Calculated properties

compound  symmetry  system  functional  remark  result
bixbyite-phase In2O3(111) after hydroxylation, with 3.4 OH/nm² in bridging positions  -  C atom (in C2H3O2; bonded to 2 O and C) of the adsorbed product of the step OH* + AcOH → OAc* + H2O, adsorbed at a surface density of 0.56 × 10¹⁴ per cm²  r2SCAN on r2SCAN+rVV10 geometries  the product may have lower forms; less sure, as electrons probably drifted into a level that the hole pulls down  final-state partial charge on C from Bader analysis, including the charge of the core hole 0.48 e; ΔN_Bader of the adsorbate (core-hole state minus ground state, overestimates charge transfer) 0.28
Ta substituting for Al at the coincidence interface of NiAl(110) with O-terminated α-quartz SiO2(0001)  -  substituting for Al 0.9 Å from the interface plane, one solute atom per 1.74 nm², matched at 15:8 surface cells, rotated by 30°, SiO2 strained by 2.9% and 0.8%  r2SCAN  not checked against measurements; an idealized interface, with no sites tried inside the SiO2; the partner has distorted  E_seg relative to a substitutional site in bulk NiAl (negative if bound) -0.86 eV
monoclinic ZrO2  P21/c  interstitial H paired with a Nb-on-Zr substitution, charge -1, spin 1/2, about C1 symmetry, nucleus: Zr with 7 O at 2.07 to 2.27 Å, 3.53 Å from the atom with the most spin  PBEsol on HSE06 geometries  not checked against measurements  ⁹¹Zr nuclear quadrupole coupling constant (NQCC) -19.2 MHz
a-In-Zn-O (cation ratio In:Zn = 2:1)  -  96 O atoms, pristine, quenched model 5  r2SCAN  not checked against measurements; a learned potential made the glass  site-to-site standard deviation of the initial-state oxygen 1s core-level shift 0.28 eV; lowest O 1s core-electron binding energy (CEBE) shift from the site average in the initial-state picture -0.68 eV; max. initial-state O 1s BE shift (vs. the mean of these O atoms) 0.73 eV
first transition state in the aqueous cleavage of the B-O bond of B(OH)F-OSi(OH)3 (a cluster model of borosilicate glass) by OH⁻ with N(CH3)4⁺  -  3 further explicit waters, etchant at 1 mol/L, its parts already together, associative path; at this point: B-O forms and H transfer  B3LYP-D4/C-PCM  -  B–O_LG distance (LG: leaving group) 1.374 angstrom; imaginary frequency magnitude 204 cm⁻¹; length of the forming B–O bond 2.085 angstrom; ∠(forming bond, bond to LG) 98 degrees
HfZrO4  Pc  C on O's site next to Sc on Hf's site, polar orthorhombic phase, Hf and Zr in alternate (001) planes, charge -1, at a 3-fold site of O, C1 symmetry, atom: the defect's C, with 1 O, 2 Zr, 1 Hf and 1 Sc as neighbours  r2SCAN  -  maximum eigenvalue of the atom's 3×3 on-site Hessian block (all other atoms frozen) 22.5 eV/Å²; on-site IFC (intermediate axis, other atoms fixed) 18.0 eV/Å²; self-force constant along the softest principal axis with the rest of the lattice frozen 10.5 eV/Å²
bare NiSi(010), in the setting Pnma, whose b is the shortest axis  -  C atom (bonded to 3 H and N; one of 4 alike) of intact adsorbed W(NtBu)2(NMe2)2, coverage 0.44 per nm²  PBEsol ΔSCF on r2SCAN+rVV10 geometries  its lab check passed, but had no case like this; the thin slab distorts; the surface is metastable, as it has a lower form; partly dissociated, with a bond stretched by over 18%  binding energy of the C 1s photoemission line (zero at the Fermi level, calibrated using one measured line) 285.44 eV
diamond-cubic Ge  Fd-3m  substitutional Ag, ground-state structure at each charge state q  r2SCAN  the spin is unsure  relaxation volume in charge state 0 6.0 Å^3; slope of the defect formation energy versus biaxial strain in the (001) plane (tensile positive) for charge state 0 -35 meV/%; dE_f/dε (uniaxial stress ∥ [110], tensile ε > 0, q = 0) -17 meV/%
a-HfO2 with 6.7 surface OH sites per nm²  -  band of the bend of OH bonded to Hf and Mo (mixed with the bend of OH bonded to two Hf; one mode per cell) at the reacting site after the step O-H* + MoO2Cl2 → O-MoO2Cl* + HCl, 1.2 nm² surface cell  rev-vdW-DF2  not checked against measurements; one small patch, and a learned potential made the glass; the product may have lower forms  out-of-plane IR intensity per cell 20 km/mol
amorphous In-Ga-Zn oxide (In:Ga:Zn = 1:4:1)  -  Ga atom (bonded to 4 O; 3.57 Å from the defect) at interstitial H (charge +1; as a hydroxyl; nearest metals Ga at 2.3 Å, In at 2.8 Å, Ga at 3.0 Å, Zn at 3.1 Å and Ga at 3.2 Å)  r2SCAN  not checked against measurements; a learned potential made the glass; includes a lasting rearrangement of the glass; without the cell's charged background, about 0.2 eV higher per unit of positive charge; with the core hole its sign may differ  initial-state contribution to the Ga 1s binding energy shift from the average over Ga atoms in the defect-free film -0.18 eV; Ga 1s BE shift (initial state only, same atom, defective minus pristine) 0.02 eV
pristine Ag(111)  -  Cl atom (in ClMoO2; bonded to Mo) of the adsorbed product of the step MoO2Cl2 → MoO2Cl* + Cl*, adsorbed at a surface density of 0.87 × 10¹⁴ per cm²  r2SCAN+rVV10  the product may have lower forms  Cl–Mo bond length 2.25 angstrom; perpendicular height above the outermost heavy atom of the adsorbate-free substrate 3.7 angstrom
Au adatom on bare InP(110)  -  unreacted with the surface  PBEsol  the same calculation in r2SCAN+rVV10 missed its lab check; the program warned about an electronic state  energy gain on adsorption of an isolated atom, E(slab) + E(free atom) − E(adatom/slab) 2.59 eV
H segregated to the coincidence interface between W(001) and TiN(001)  -  minimum-energy site, areal solute density 1/0.80 nm⁻², commensurate 8:9 surface cells, θ = 45°, ε(TiN) = -0.2%, -0.2%  r2SCAN  an idealized interface, with no sites tried inside the TiN  nearest W neighbor distance of the H solute 1.90 angstrom; nearest Ti neighbor distance of the H solute 2.61 angstrom; net Bader charge of the H solute -0.48 e; atomic volume of the H solute (Voronoi) 13.8 Å^3
6-layer AbACaCAbABcBAbABcB WSe2  -  stacking listed bottom to top, anions in uppercase  r2SCAN+rVV10  not checked against measurements  interlayer binding energy per interface 21.92 meV Å⁻²
single Re atom on suspended single-layer GaS with one V_S in the top face  -  at the transition state for crossing the sheet  r2SCAN+rVV10  the top is a crossing of two electronic states; the highest hop lies on one face, not in the crossing  deformation energy of the sheet 0.94 eV
gaseous RuH2  -  name: ruthenium dihydride  binary-encounter-Bethe (BEB) theory on G0W0 levels//ωB97X-D3(BJ)  not checked against measurements  total ionisation cross section σ_ion for 70 eV electrons 8.45 Å²; total ionisation cross section σ_ion for 100 eV electrons 8.09 Å²; total ionisation cross section σ_ion for 200 eV electrons 6.38 Å²; total ionisation cross section σ_ion for 500 eV electrons 3.76 Å²; total ionisation cross section σ_ion for 1000 eV electrons 2.28 Å²
amorphous multicomponent oxide with In, Ga and Zn cations in a mole ratio of 5:1:3  -  H atom (neighbours Zn at 1.63 Å (which has 3 O), Zn at 1.73 Å (3 O); nearest O at 2.48 and 2.64 Å) at an O vacancy holding one H (charge +1; as H on metal; the missing O was bonded to 2 In and 2 Zn; nearest metals Zn at 1.9 Å, Zn at 2.0 Å, In at 2.2 Å, In at 2.4 Å and Ga at 3.3 Å)  HSE06 on r2SCAN geometries  such values missed their lab check, which had only other elements; a learned potential made the glass  electric quadrupole coupling constant C_Q of the ²H nucleus 0.064 MHz; EFG asymmetry parameter η 0.41
(Ga, Y)-codoped AlN in the rocksalt structure (12.5% and 12.5% of cation sites, respectively)  -  σ = 0, single SQS configuration, Al36Ga6Y6N48  r2SCAN+rVV10  -  V per cation 18.53 Å^3
GaP  F-43m  As substituting for Ga at the P core of a 90° Shockley partial, Burgers vector 1/6⟨112⟩, line along ⟨110⟩, glide plane (111), core structure: glide set, with the double-period reconstruction, one defect per 15.4 Å of line  HSE06 on r2SCAN geometries  the same calculation in r2SCAN missed its lab check in Si  segregation energy to the dislocation for charge state 0, sign chosen so that positive means attraction 1.39 eV
Ir(EtCp)(cod) adsorbed on Ir(211) precovered with 7.7 O per nm²  -  1.82 nm² cell, cod: 1,5-cyclooctadiene  rev-vdW-DF2  -  total net Bader charge summed over the adsorbate atoms 0.73 e; adsorption-induced work function change -1.76 eV; highest harmonic wavenumber of the adsorbate 3147 cm⁻¹
4H-SiC  -  interstitial H paired with an As-on-Si substitution, quasi-cubic (k) Si site, total magnetic moment 1 μB for q = +1 and 0 μB for q = 0, metastable configuration for q = +1  HISS + one-dimensional multiphonon theory with HSE06 coupling  one charge is never the lowest (negative U); other routes probably dominate; such values missed their lab check badly, and real capture can be far faster  direct NMP electron capture cross section, 300 K, charge state +1 1.3e-23 cm²
amorphous multicomponent oxide with In, Ga and Zn cations in a mole ratio of 2:1:2  -  mean spectrum of 8 random O atoms, quenched, defect-free, sample ID 6, 1 eV broadening applied, energy calibrant: measured ZnO peak  r2SCAN with half a core hole  such values missed their lab check; a learned potential made the glass  oxygen K-edge XAS onset (0.25 Mb cross-section threshold) 531.56 eV; absorption-weighted mean photon energy ⟨E⟩ at the O K edge from 528 to 548 eV 538.73 eV; position of the 1st of 2 absorption peaks at the O K edge 534.3 eV; hν at the 2nd of 2 O K-edge absorption maxima 538.4 eV
La2O3(0001) (hexagonal, hydroxylated, 10.0 OH/nm²)  -  band of the antisymmetric Hf-O stretch of O bonded to Hf and three La (mixed with the antisymmetric La-O stretch of O bonded to Hf and three La; one mode per cell) at the reacting site after the step O-H* + O-HfCl3* → (O)2HfCl2* + HCl (earlier: HfCl4 binds at O-H and loses Cl as HCl), 1.2 nm² surface cell  r2SCAN+rVV10  one of several forms of this termination; the product may have lower forms; less sure, as it couples to atoms that were held  proportion of the band due to the named motion 41 %
LaAlO3 in the amorphous state  -  reaction Al-O + NH3 → Al-NH2 + H-O of one molecule with one Al-O bond, one typical bond, r(Al–O) = 1.79 Å, CN(attacked Al) = 4 O, CN(leaving O) = 2 Al + 1 La, θ at O = 93°, 126° relative to the bond  r2SCAN+rVV10  a learned potential made the glass; other bonds change too; includes a lasting rearrangement of the glass  zero-point correction ΔE_ZPE for the intact molecule adjacent to the bond before reaction (vs. isolated molecule and pristine glass) 0.12 eV
HfSi2  Cmcm  freestanding 1.82-nm-thick (001)-oriented thin film, 10-layer slab  RPBE on rescaled r2SCAN geometries  not checked against measurements  E − E_bulk per atom at 0 K 0.144 eV/atom; energy relative to bulk, normalised to the nominal surface area (T = 0 K) 1.27 J m-2
ZrSi2  Cmcm  Ge-on-Si substitution, lowest-energy inequivalent site, rich limits bounded by the elemental phases or spontaneous vacancy formation, competing compounds not considered  r2SCAN  not checked against measurements  solution energy of Ge under Zr-rich conditions, relative to bulk Ge -0.72 eV; solution energy of Ge under Si-rich conditions, relative to bulk Ge 0.07 eV
the reaction CF2* → CF* + F* on Mo(110)  -  -  RPBE//rev-vdW-DF2  not checked against measurements  ΔE of reaction with adsorbates at infinite separation -2.34 eV
one Cs atom on free-standing monolayer 1H-MoS2 with Re in place of one Mo  -  where it lands  r2SCAN+rVV10  this method missed its lab check  out-of-plane distance from the center plane of the sheet 4.42 angstrom
bare GaAs(110) surface  -  band of the rock of CH3 bonded to Si (mixed with the antisymmetric Si-C stretch of CH3 bonded to Si; the 3rd highest in wavenumber of 3 such; 3 modes per cell) at the reacting site after the step SiMe3(NMe2) → SiMe3* + NMe2*, 1.4 nm² surface cell  rev-vdW-DF2  the product may have lower forms  intensity-weighted mean harmonic frequency 672 cm⁻¹
a-In-Zn-O (cation ratio In:Zn = 5:1)  -  O atom (neighbours In at 2.07 Å (which has 5 O), In at 2.07 Å (6 O), In at 2.26 Å (6 O), In at 2.48 Å (6 O); 2.74 Å from the defect) at an O vacancy (charge +2; the missing O was bonded to 1 In and 2 Zn; nearest metals In at 2.2 Å, Zn at 2.3 Å, Zn at 2.5 Å, In at 3.2 Å and In at 3.7 Å), broadening = 1 eV, energy calibrated to expt. ZnO peak  LAK with a full core hole on r2SCAN geometries  not checked against measurements; a learned potential made the glass  absolute height of the 1st of 3 peaks in the oxygen K-edge absorption spectrum 0.89 Mb; σ_peak (O K-edge, 2nd of 3 peaks) 0.84 Mb; σ_peak (O K-edge XAS, peak 3 of 3) 0.36 Mb
normal-density amorphous SiO2 generated by bond switching  -  reaction Si-O + HCl → Si-Cl + H-O of one molecule with one Si-O bond, pristine site before the molecule arrives: 1.63 Å Si–O bond selected for low product energy, Si coordinated by 4 O, leaving O by 2 Si, angle to the bond 130°  r2SCAN+rVV10  the glass is a bond-switching model  Bader charge on the attacked Si atom 3.26 e; partial charge (Bader) on the leaving O -1.64 e
Os2Al3  I4/mmm  freestanding 0.67-nm-thick (101)-oriented thin film, atomic layers: 11, termination: Al on both faces, as-cut spacing to next Al layer: 0.59 Å  PBEsol on rescaled r2SCAN geometries  not checked against measurements  energy per atom relative to the bulk crystal at 0 K (excess atoms referenced to Al metal) 0.481 eV/atom; excess energy normalised by nominal surface area (T = 0 K, extra atoms referred to aluminum metal) 1.89 J m-2